DFT results

According to r²SCAN, the Tc2Fe3Al4(11-20) surface [P-3m1, #164] has a workfunction of 4.7 eV.

According to r2SCAN+rVV10, the Zr4GeC2(023) surface [Cmcm, #63] has a workfunction of 3.6 eV.

At the r²SCAN level, the Ti3Pd2(105) surface [P4/mmm, #123] shows a workfunction of 4.0 eV.

At the r²SCAN level, the Ru2O5(301) surface [C2/c, #15] shows a workfunction of 6.3 eV.

At the GGA-PBEsol level, the HfTi2N4(011) surface [Cmcm, #63] shows a workfunction of 5.5 eV.

According to r²SCAN, the MgNiAl4(012) surface [Pmma, #51] (nonmagnetic calculation) has a workfunction of 4.2 eV.

According to r²SCAN, the Sc5Se2(010) surface [C2/c, #15] has a workfunction of 3.4 eV.

According to r²SCAN, the Mg2Pt3In(100) surface [Cmmm, #65] has a workfunction of 4.3 eV.

According to r2SCAN+rVV10, the Y2BC2(105) surface [I4/mmm, #139] has a workfunction of 2.9 eV.

At the r²SCAN level, the (11-1) surface of Pt2Bi5 [C2/c] shows a workfunction of 4.2 eV.

At the r²SCAN level, the Zr4Cu3(110) surface [I4/mmm, #139] shows a workfunction of 3.7 eV.

According to r²SCAN, the FeAlSi(110) surface [I4mm, #107] has a workfunction of 4.3 eV.